DFT results

WRe3 [P4/mmm] was studied in DFT (PBEsol), where its density equals 20.67 g/cm³, its mean distance to the nearest neighbour equals 2.686 Å, its lattice constant a equals 4.405 Å, its lattice constant c equals 3.074 Å and its mean distance from the Re site to its 8 nearest neighbours equals 2.686 Å.
Within r²SCAN+rVV10, ScPbPCl2 [P-6m2] is found to have a density of 3.371 g/cm³, a mean distance to the nearest neighbour of 2.751 Å, a lattice constant a of 4.226 Å, a lattice constant c of 11.27 Å and a mean distance from the Cl site to its 3 nearest neighbours of 2.958 Å.
In3P2Sb [P3m1] was studied in DFT (PBEsol), where its density equals 5.171 g/cm³, its mean distance to the nearest neighbour equals 2.605 Å, its lattice constant a equals 4.292 Å, its lattice constant c equals 21.26 Å and its mean distance from the P site to its 4 nearest neighbours equals 2.586 Å.
Within DFT (PBEsol), PbHgS₂ [R3̄m, rhombohedral] is found to have a density of 8.562 g/cm³, a mean distance to the nearest neighbour of 2.803 Å, a lattice constant a of 4.047 Å, a lattice constant c of 19.35 Å and a mean distance from the Hg site to its 6 nearest neighbours of 2.764 Å.
Within DFT (PBEsol), MgCdTi₄O₈ [F4̄3m, cubic] is found to have a density of 4.809 g/cm³, a mean distance to the nearest neighbour of 2.019 Å, a lattice constant a of 8.573 Å and a mean distance from the Cd site to its 4 nearest neighbours of 2.119 Å.
GaSb [R3̄m, rhombohedral] was studied in DFT (PBEsol), where its density equals 5.516 g/cm³, its mean distance to the nearest neighbour equals 2.558 Å, its lattice constant a equals 4.330 Å, its lattice constant c equals 21.30 Å and its mean distance from the Sb site to its 4 nearest neighbours equals 2.702 Å. When GaSb (zincblende, F-43m) is measured, the density is 5610 kg/m³ (298 K).
AuGaC₂O₆ [R3̄, rhombohedral] was studied in DFT-LDA, where its density equals 6.207 g/cm³, its mean distance to the nearest neighbour equals 1.469 Å, its lattice constant a equals 4.673 Å, its lattice constant c equals 16.41 Å and its mean distance from the Ga site to its 6 nearest neighbours equals 1.958 Å.
Within DFT (PBEsol), TlCuI₃ [P6₃/mmc, hexagonal] is found to have a density of 6.827 g/cm³, a mean distance to the nearest neighbour of 2.939 Å, a lattice constant a of 7.471 Å, a lattice constant c of 6.528 Å and a mean distance from the Tl site to its 12 nearest neighbours of 3.812 Å.
Within PBE+D3(BJ), MgSnO2 [P4mm] is found to have a density of 4.250 g/cm³, a mean distance to the nearest neighbour of 2.055 Å, a lattice constant a of 3.865 Å and a mean distance from the Mg site to its 4 nearest neighbours of 2.001 Å.
Within DFT (PBEsol), Mg₅S₃Se₂ [R3m, rhombohedral] is found to have a density of 2.608 g/cm³, a mean distance to the nearest neighbour of 2.475 Å, a lattice constant a of 4.081 Å, a lattice constant c of 49.75 Å and a mean distance from the Mg site to its 4 nearest neighbours of 2.496 Å.
Within DFT (PBEsol), SnSi₃O₈ [Imm2, orthorhombic] is found to have a density of 5.122 g/cm³, a mean distance to the nearest neighbour of 1.795 Å, a lattice constant a of 6.171 Å, a lattice constant b of 6.188 Å and a lattice constant c of 11.24 Å.
Within rev-vdW-DF2, Pb₈SSe₇ [Pmmm, orthorhombic] is found to have a density of 8.027 g/cm³, a mean distance to the nearest neighbour of 3.055 Å, a lattice constant a of 4.339 Å, a lattice constant b of 8.680 Å, a lattice constant c of 12.32 Å and a mean distance from the Pb site to its 3 nearest neighbours of 3.058 Å.
SnNbGe₂ [Pmm2, orthorhombic] was studied in DFT (PBEsol), where its density equals 6.188 g/cm³, its mean distance to the nearest neighbour equals 2.623 Å, its lattice constant a equals 2.871 Å, its lattice constant b equals 4.681 Å, its lattice constant c equals 7.127 Å and its mean distance from the Nb site to its 4 nearest neighbours equals 2.704 Å.
V3Mn [Cmmm] was studied in DFT (PBE), where its density equals 6.818 g/cm³, its mean distance to the nearest neighbour equals 2.462 Å, its lattice constant a equals 2.932 Å, its lattice constant b equals 4.240 Å, its lattice constant c equals 8.140 Å and its mean distance from the V site to its first shell of neighbours equals 2.683 Å.
CdGeO₂ [P4/nmm, tetragonal] was studied in r²SCAN+rVV10, where its density equals 6.309 g/cm³, its mean distance to the nearest neighbour equals 2.166 Å, its lattice constant a equals 3.905 Å, its lattice constant c equals 7.493 Å and its mean distance from the Ge site to its 4 nearest neighbours equals 2.158 Å.
CsCrS₂ [R3̄m, rhombohedral] was studied in DFT (PBEsol), where its density equals 4.706 g/cm³, its mean distance to the nearest neighbour equals 2.658 Å, its lattice constant a equals 3.674 Å, its lattice constant c equals 22.55 Å and its mean distance from the Cs site to its 6 nearest neighbours equals 3.327 Å.
orthorhombic perovskite CaMnO₃ (AFM, alternating (010) planes) was studied in r2SCAN meta-GGA, where its density equals 4.599 g/cm³ and its mean distance to the nearest neighbour equals 1.984 Å.
Within DFT (PBE), TaTiSiGe [Pmm2, orthorhombic] is found to have a density of 8.577 g/cm³, a mean distance to the nearest neighbour of 2.602 Å, a lattice constant a of 3.611 Å, a lattice constant b of 7.575 Å, a lattice constant c of 4.665 Å and a mean distance from the Ta site to its 12 nearest neighbours of 2.858 Å.
Within DFT (PBE), LiCo₃C [Pm3̄m, cubic] is found to have a density of 6.334 g/cm³, a mean distance to the nearest neighbour of 2.012 Å, a lattice constant a of 3.716 Å and a mean distance from the Li site to its 12 nearest neighbours of 2.628 Å.
Within DFT (PBE), Li₂Pb [Fd3̄m, cubic] is found to have a density of 5.764 g/cm³, a mean distance to the nearest neighbour of 2.986 Å, a lattice constant a of 7.987 Å and a mean distance from the Li site to its 6 nearest neighbours of 2.824 Å.
Within DFT (PBE), Sr₂Fe₂O₅ [P4/mmm, tetragonal] (AFM, alternating (100) planes) is found to have a density of 5.252 g/cm³ and a mean distance to the nearest neighbour of 2.044 Å.
Within DFT (PBEsol), SiGe [I-4m2] is found to have a density of 5.031 g/cm³, a mean distance to the nearest neighbour of 2.559 Å, a lattice constant a of 4.933 Å, a lattice constant c of 2.732 Å and a mean distance from the Ge site to its 6 nearest neighbours of 2.617 Å.
CsNaH₂ [R3̄m, rhombohedral] was studied in DFT (PBEsol), where its density equals 3.086 g/cm³, its mean distance to the nearest neighbour equals 2.682 Å, its lattice constant a equals 3.839 Å, its lattice constant c equals 19.98 Å and its mean distance from the Na site to its 6 nearest neighbours equals 2.577 Å.
K₂Li₂Ta₃NbO₁₂ [R3, rhombohedral] was studied in DFT (PBEsol), where its density equals 6.215 g/cm³, its mean distance to the nearest neighbour equals 2.011 Å, its lattice constant a equals 5.535 Å, its lattice constant c equals 27.79 Å and its mean distance from the K site to its 6 nearest neighbours equals 2.690 Å.